DFT results

compound & system & theory & remark & result \\
\hline
oxygen vacancy (V_O) in amorphous indium zinc oxide with In:Zn = 1:3 & independent structural model 3 with 153 atoms & DD-PBE0 & a learned potential made the glass; not checked against measurements; the highest saddle's energy is only estimated & long-range migration barrier from the lowest-energy site, charge state +2 1.68 eV \\
Cl-covered Si(001)-2×1 & reaction Ge (second layer) + Si (top layer) → Ge (top layer) + Si (second layer) (direct exchange between the top two layers; the two bonded atoms swap places directly, with no adatom or vacancy to help), 2.36 nm² cell & r2SCAN+rVV10 & not checked against measurements & net energy change on reaction, ΔE 0.35 eV \\